Computed values

Calculations on cubic V8ScGd7F48 [Fm-3m] with r²SCAN+U yield a formation energy from the elements of -3.7 eV per atom.